First-principles data

Task: estimate the harmonic transition-state theory on r2SCAN+rVV10//rev-vdW-DF2 result for the Si$_3$H$_8$* → SiH$_3$SiH$_2$SiH$_2$* + H* step on Si-terminated NiSi$_2$(111) at a CO precoverage of 7.8 nm⁻² (periodic surface cell of 1.15 square nanometres) (remark: the same calculation in rev-vdW-DF2 missed its lab check on clean surfaces' barriers; the layer has a lower arrangement that the search missed; the surface itself rearranges; counts from the reactant's rearranged layer; the top may be too high, as its layer is in a higher form than the reactant's; the layer is metastable; any barrier to entering the layer is left out).
Answer: decadic logarithm of the reactive sticking coefficient at 300 °C in the absence of blocking by the layer -7.0

Q: What does harmonic transition-state theory on RPBE//rev-vdW-DF2 give for the reaction SiH3CH3* → CH3* + SiH3* on Ni/Si-terminated NiSi(111) precovered with 1.9 Me-amd per nm² (1.54 nm² cell, Me-amd: N,N'-dimethylacetamidinate) (remark: the layer rearranges into a higher form than its reference, and a lower one may exist; the barrier may be too high, as the path starts above the reactants' lowest state; the search may have missed a lower arrangement of the layer; only an estimate, as no saddle converged)?
A: The log10 of the reverse rate constant in s⁻¹ at 300 °C, per site at unit coverages is -17.0.

Task: estimate the LAK on r2SCAN geometries result for a Ga atom (bonded to 5 O at 1.83 to 2.31 Å) in a-InGaO (In:Ga = 1:5) (quenched, defect-free, sample ID 7) (remark: such values missed their lab check; a learned potential made the glass; the sign means little, as η is near 1).
Answer: ⁷¹Ga quadrupole coupling C_Q (eQV_zz/h) -10.9 MHz

Q: What does r2SCAN+rVV10 give for CaTiO$_3$ perovskite, Ca site shared with 1 La and 1 K per 8 formula units (lowest arrangement found, stress-free, space group R3) (remark: not checked against measurements)?
A: The effective number of neighbours coordinating lanthanum is 11.7, the maximum atomic displacement of La relative to its ideal position is 0.08 angstrom, the average distance from K to its bonded neighbors is 2.791 angstrom, the shortest nearest-neighbour bond length at K sites is 2.731 angstrom, the effective number of neighbours coordinating potassium is 11.9 and the maximum atomic displacement of K relative to its ideal position is 0.07 angstrom.

Q: What does DFT (r2SCAN) give for a tungsten dopant on an indium site in Al3 In1 P4 in P$\bar{4}$3m (atomically ordered alloy) (remark: this charge state isn't settled)?
A: The distance between W and its nearest neighbor P in the 0 charge state is 2.39 angstrom and the magnitude of the W displacement from its lattice site for defect charge 0 is 0.00 angstrom.

Q: What does r2SCAN + T-matrix and Boltzmann transport give for interstitial Pd in diamond cubic Si in Fd-3m (neutral, 1e20 defects/cm³) (remark: this method missed its lab check; rough, as an atom is too loosely held to be harmonic)?
A: The ⟨τ$_{ph}$-def⁻¹⟩ at 1 THz is 30 ns⁻¹, the ⟨τ$_{ph}$-def⁻¹⟩ at 1.5 THz is 24 ns⁻¹, the ⟨τ$_{ph}$-def⁻¹⟩ at 2 THz is 12 ns⁻¹, the ⟨τ$_{ph}$-def⁻¹⟩ at 3 THz is 20 ns⁻¹, the ⟨τ$_{ph}$-def⁻¹⟩ at 4 THz is 70 ns⁻¹ and the ⟨τ$_{ph}$-def⁻¹⟩ at 6 THz is 99 ns⁻¹.

Task: estimate the DD-PBE0 on HSE06 geometries result for a zirconium dopant on a hafnium site adjacent to a titanium dopant on a hafnium site in polar orthorhombic HfO$_2$ in Pca2$_1$ (charge -1, spin 1/2, about C1 symmetry, nucleus: O with 2 Hf at 2.02 to 2.10 Å and 1 Ti at 2.10 Å, 2.1 Å from the atom with the most spin) (remark: the electron may be partly the host's own).
Answer: ¹⁷O hyperfine coupling (A$_{xx}$ + A$_{yy}$ + A$_{zz}$)/3 2.91 MHz, electron–nuclear dipolar coupling constant T for ¹⁷O (A∥ = A$_{iso}$ + 2T) -1.41 MHz, ¹⁷O NQCC 1.52 MHz and N↑ − N↓ in the atom's Voronoi cell 0.008 electrons

Q: What does hybrid DFT (HSE06) give for a zirconium dopant on a gallium site adjacent to a calcium dopant on a gallium site in beta-Ga$_2$O$_3$ in C2/m (charge +1, spin 1/2, on the Ga site with 6 O at a mean 2.00 Å and the Ga site with 6 O at a mean 2.00 Å, about C1 symmetry, nucleus: O with 3 Ga at 1.86 to 1.95 Å, 2.74 Å from the atom with the most spin)?
A: The ¹⁷O hyperfine coupling (A$_{xx}$ + A$_{yy}$ + A$_{zz}$)/3 is -8.91 MHz, the electron–nuclear dipolar coupling constant T for ¹⁷O (A∥ = A$_{iso}$ + 2T) is -7.95 MHz, the ¹⁷O NQCC is 6.73 MHz, the EFG asymmetry (V$_{xx}$ − V$_{yy}$)/V$_{zz}$ is 0.14, the N↑ − N↓ in the atom's Voronoi cell is 0.043 electrons and the atomic s spin population ρ$_s$ (PAW sphere) is 0.001 electrons.

Q: What does TASK give for a regular Si-Si bond with added H and F near the interface of SiO2 on Si(001) (model 3) (1.6 Å into the Si from interface 1) (remark: one site in one model; one charge is only metastable; the defect moves or rebonds away from this site; its depth differs with its charge; the same calculation in HSE06 missed its lab check)?
A: The E$_t$ − E$_v$ (+1/0), Si is -0.46 eV.

Q: What does HSE06 on r2SCAN geometries give for a Zn atom (bonded to 3 O and 1 H; to 4 O without the defect; 1.71 Å from the defect) at interstitial H (charge -1; as H on metal; nearest metals Zn at 1.7 Å, Zn at 1.7 Å, Zn at 2.1 Å, In at 3.4 Å and Zn at 3.5 Å) in a-InZnO (In:Zn = 1:1) (remark: such values missed their lab check; a learned potential made the glass; usually not the lowest form at this charge; includes a lasting rearrangement of the glass)?
A: The QCC C_Q for Zn-67 is -25.2 MHz.

Q: What does rev-vdW-DF2 give for O* on Sc-terminated ScSi(010) (b > a > c, O at 1.7 atoms nm⁻², global-minimum site)?
A: The perpendicular height of oxygen measured from the outermost atoms of the clean surface is 1.56 angstrom, the O–Sc NN distance is 1.94 angstrom and the partial charge on O from Bader analysis is -1.20 e.

Task: estimate the DFT-PBEsol result for the band of the Hf-O stretch of OH bonded to Hf (one mode per cell) at the reacting site before the step Hf-O-H* + Hf(NMe2)4 → Hf-O-Hf(NMe2)3* + HNMe2 (earlier: HfCl4 binds at O-H and loses Cl as HCl, then H2O replaces the grafted group's Cl with OH, releasing HCl (three times)) on α-cristobalite SiO$_2$(101) with a single-silanol density of 4.9 nm⁻² (slab model with a cell area of 1.6 nm²) (remark: not checked against measurements; less sure, as it couples to atoms that were held).
Answer: infrared intensity I$_⊥$ (per cell, field perpendicular to the surface plane) 71 km/mol